Calculated properties

GGA-PBE gives Cs3LuCl3Br3 [#160] a theoretical direct band gap of 4.249 eV. Experimentally, unstrained InGaO3 (β-Ga2O3 type, C2/m) has a band gap of 3.3 eV (approximate). vdW-DF-cx gives InGaO3 [#161] (-0.8% [11-20] uniaxial strain) a theoretical direct band gap of 1.769 eV. GGA-PBEsol gives CdZnTe2 [#160] (biaxially strained by -2.25% in the (0001) plane, cell otherwise fixed) a theoretical direct band gap of 0.902 eV. HSE06@PBE predicts that AlGa2Sb3 [I-4m2] has a theoretical direct band gap of 1.026 eV.